Calculated properties

Calculations on W-doped MgZnO2 (Pmc2₁) with 3.12% of the Mg sites replaced by W (6.6×10²⁰ cm⁻³) (ordered alloy, periodic neutral dopants, undoped r2SCAN lattice parameters, site sym. m, w/o SOC) with TASK on r2SCAN geometries (remark: not checked against measurements; another form is close in energy, and other methods may prefer it) yield a mean energy of the majority-spin W d level in the conduction band relative to the VBM of 4.91 eV, an E_d,min − E_V for the majority-spin W d level in the conduction band of 4.76 eV, a top of the tungsten d level, majority spin, in the conduction band, above the valence band edge of 5.08 eV, a majority-channel occupation of the conduction-band W d level of 0.0 % and a localisation on the W atom of the majority-spin W d band in the conduction band of 65 %.